Na2TlSbS4 in P-42_1c was studied in G0W0 from r2SCAN (with r2SCAN's spin-orbit coupling added), where its theoretical least direct gap by G0W0 with spin-orbit coupling equals 3.50 eV and its theoretical excess of the least direct gap over the band gap by G0W0 with spin-orbit coupling equals 0.21 eV. Lu2Te4O11 in C2/c was studied in G0W0 from r2SCAN (with r2SCAN's spin-orbit coupling added), where its theoretical least direct gap by G0W0 with spin-orbit coupling equals 5.15 eV and its theoretical excess of the least direct gap over the band gap by G0W0 with spin-orbit coupling equals 0.00 eV. Within G0W0 from r2SCAN (with r2SCAN's spin-orbit coupling added), potassium tribromide in Pnnm is found to have a theoretical least direct gap by G0W0 with spin-orbit coupling of 4.79 eV and a theoretical excess of the least direct gap over the band gap by G0W0 with spin-orbit coupling of 0.20 eV. Within G0W0 from r2SCAN (with r2SCAN's spin-orbit coupling added), the potassium bismuth hydride K2BiH in Pnma is found to have a theoretical least direct gap by G0W0 with spin-orbit coupling of 1.53 eV and a theoretical excess of the least direct gap over the band gap by G0W0 with spin-orbit coupling of 0.00 eV. antimony selenobromide in P3m1 was studied in G0W0 from r2SCAN (with r2SCAN's spin-orbit coupling added), where its theoretical least direct gap by G0W0 with spin-orbit coupling equals 1.36 eV and its theoretical excess of the least direct gap over the band gap by G0W0 with spin-orbit coupling equals 0.03 eV. Within G0W0 from r2SCAN (with r2SCAN's spin-orbit coupling added), Ca2AsBr in R-3m is found to have a theoretical least direct gap by G0W0 with spin-orbit coupling of 2.71 eV and a theoretical excess of the least direct gap over the band gap by G0W0 with spin-orbit coupling of 0.00 eV. Within G0W0 from r2SCAN (with r2SCAN's spin-orbit coupling added), the thallium bismuth fluoride Tl2BiF5 in Fmm2 is found to have a theoretical least direct gap by G0W0 with spin-orbit coupling of 5.84 eV and a theoretical excess of the least direct gap over the band gap by G0W0 with spin-orbit coupling of 0.17 eV. NaSb3O4I2 in P1 was studied in G0W0 from r2SCAN (with r2SCAN's spin-orbit coupling added), where its theoretical least direct gap by G0W0 with spin-orbit coupling equals 3.43 eV and its theoretical excess of the least direct gap over the band gap by G0W0 with spin-orbit coupling equals 0.26 eV. Within G0W0 from r2SCAN (with r2SCAN's spin-orbit coupling added), RaHgTeS in Cmc2_1 is found to have a theoretical least direct gap by G0W0 with spin-orbit coupling of 1.64 eV and a theoretical excess of the least direct gap over the band gap by G0W0 with spin-orbit coupling of 0.00 eV. Within G0W0 from r2SCAN, LiBe2BS4 in I-42m is found to have a theoretical least direct gap by G0W0 with spin-orbit coupling of 4.50 eV and a theoretical excess of the least direct gap over the band gap by G0W0 with spin-orbit coupling of 0.00 eV. BWO in Pca2_1 was studied in G0W0 from r2SCAN (with r2SCAN's spin-orbit coupling added), where its theoretical least direct gap by G0W0 with spin-orbit coupling equals 3.67 eV and its theoretical excess of the least direct gap over the band gap by G0W0 with spin-orbit coupling equals 0.01 eV. YAgO2 in R-3m was studied in G0W0 from r2SCAN (with r2SCAN's spin-orbit coupling added), where its theoretical least direct gap by G0W0 with spin-orbit coupling equals 4.60 eV and its theoretical excess of the least direct gap over the band gap by G0W0 with spin-orbit coupling equals 0.34 eV. Within G0W0 from r2SCAN (with r2SCAN's spin-orbit coupling added), cadmium diarsenide in Pna2_1 is found to have a theoretical least direct gap by G0W0 with spin-orbit coupling of 1.68 eV and a theoretical excess of the least direct gap over the band gap by G0W0 with spin-orbit coupling of 0.02 eV. Within G0W0 from r2SCAN (with r2SCAN's spin-orbit coupling added), the potassium barium indium bromide KBaInBr4 in Cc is found to have a theoretical least direct gap by G0W0 with spin-orbit coupling of 5.26 eV and a theoretical excess of the least direct gap over the band gap by G0W0 with spin-orbit coupling of 0.12 eV. Within G0W0 from r2SCAN (with r2SCAN's spin-orbit coupling added), LuAg3Sc2S6 in P-31m is found to have a theoretical least direct gap by G0W0 with spin-orbit coupling of 2.46 eV and a theoretical excess of the least direct gap over the band gap by G0W0 with spin-orbit coupling of 0.26 eV. norsethite barium magnesium carbonate in R-3m was studied in G0W0 from r2SCAN (with r2SCAN's spin-orbit coupling added), where its theoretical least direct gap by G0W0 with spin-orbit coupling equals 7.76 eV and its theoretical excess of the least direct gap over the band gap by G0W0 with spin-orbit coupling equals 0.11 eV. kesterite Na2ZnSnS4 was studied in G0W0 from r2SCAN (with r2SCAN's spin-orbit coupling added), where its theoretical least direct gap by G0W0 with spin-orbit coupling equals 3.72 eV and its theoretical excess of the least direct gap over the band gap by G0W0 with spin-orbit coupling equals 0.00 eV. strontium hydride bromide in P4/nmm was studied in G0W0 from r2SCAN (with r2SCAN's spin-orbit coupling added), where its theoretical least direct gap by G0W0 with spin-orbit coupling equals 6.13 eV and its theoretical excess of the least direct gap over the band gap by G0W0 with spin-orbit coupling equals 0.00 eV. NaSbP2Se6 in R3 was studied in G0W0 from r2SCAN (with r2SCAN's spin-orbit coupling added), where its theoretical least direct gap by G0W0 with spin-orbit coupling equals 2.38 eV and its theoretical excess of the least direct gap over the band gap by G0W0 with spin-orbit coupling equals 0.26 eV. Within G0W0 from r2SCAN (with r2SCAN's spin-orbit coupling added), CaSnF6 in R-3 is found to have a theoretical least direct gap by G0W0 with spin-orbit coupling of 10.69 eV and a theoretical excess of the least direct gap over the band gap by G0W0 with spin-orbit coupling of 0.03 eV. Within G0W0 from r2SCAN (with r2SCAN's spin-orbit coupling added), Li2ZnSiS4 in Pmn2_1 is found to have a theoretical least direct gap by G0W0 with spin-orbit coupling of 4.88 eV and a theoretical excess of the least direct gap over the band gap by G0W0 with spin-orbit coupling of 0.00 eV. Within G0W0 from r2SCAN (with r2SCAN's spin-orbit coupling added), BeB2Te4 in I-4 is found to have a theoretical least direct gap by G0W0 with spin-orbit coupling of 2.09 eV and a theoretical excess of the least direct gap over the band gap by G0W0 with spin-orbit coupling of 0.55 eV. Within G0W0 from r2SCAN (with r2SCAN's spin-orbit coupling added), BiSCl in P3m1 is found to have a theoretical least direct gap by G0W0 with spin-orbit coupling of 1.88 eV and a theoretical excess of the least direct gap over the band gap by G0W0 with spin-orbit coupling of 0.02 eV. Within G0W0 from r2SCAN (with r2SCAN's spin-orbit coupling added), monoclinic Sr2ScSbO6 is found to have a theoretical least direct gap by G0W0 with spin-orbit coupling of 6.57 eV and a theoretical excess of the least direct gap over the band gap by G0W0 with spin-orbit coupling of 0.00 eV.